formula, system, method, remark, defect-induced initial-state Pt 4f binding-energy shift for one atom 2.0 Å from the defect center (lower-valued of 2 site types at that distance) [eV], defect-induced Pt 4f XPS binding energy shift in the initial-state approximation for the one atom of the higher-valued of 2 types located 2.0 Å from the center of the defect [eV], "defect-induced Pt 4f core-level binding-energy shift without final-state effects, for an individual atom 2.1 Å from the defect centre [eV]", "defect-induced Hf 4f core-level binding-energy shift without final-state effects, for an individual atom 2.4 Å from the defect centre [eV]", "defect-induced Hf 4f core-level binding-energy shift without final-state effects, for an individual atom 2.7 Å from the defect centre [eV]", "defect-induced O 1s core-level binding-energy shift without final-state effects, for an individual atom 2.8 Å from the defect centre [eV]"
monoclinic HfO2(010) sandwiched between Pt(111) electrodes, "C on O's site (1.3 Å outside the electrode's outer plane; nearest its centre are C at 0.0 Å, Pt at 2.0 Å and Pt at 2.0 Å) in a stack", PBEsol on r2SCAN geometries, atoms' shifts narrowly missed their lab check; one small model of the interface; atoms move off their sites, 0.01, 0.67, 0.56, -0.14, 0.08, -0.06